Simulation summary

the gas-phase dissociation InH(OH)2⁻ → InH(OH) + OH⁻ was studied in ωB97M-V//ωB97X-D3(BJ) (remark: not checked against measurements), where its reaction energy for dissociation at 0 K equals 2.88 eV. Within ωB97M-V//ωB97X-D3(BJ), the gas-phase dissociation Ge(OH)(dmamp)⁻ (rearranged) → Ge(OH) + dmamp⁻ (dmamp: 1-dimethylamino-2-methyl-2-propoxo) (remark: not checked against measurements; the ion is at best metastable; a dipole-bound anion wouldn't show in this basis) is found to have a reaction energy for dissociation at 0 K of 2.22 eV. Within ωB97M-V//ωB97X-D3(BJ), the gas-phase dissociation BCl3(NHMe2)⁻ (in loosely held pieces) → BCl2(NHMe2)⁻ (as loosely held pieces) + Cl (remark: not checked against measurements; the ion is at best metastable; a dipole-bound anion wouldn't show in this basis) is found to have a reaction energy for dissociation at 0 K of 4.08 eV. OH⁺ formation by elimination of neutral Re(OH)2 from gas-phase Re(OH)3⁺ was studied in ωB97M-V//ωB97X-D3(BJ) (remark: not checked against measurements; includes a large, rough spin-orbit shift; a ground state's spin is unsure), where its reaction energy for dissociation at 0 K equals 9.37 eV.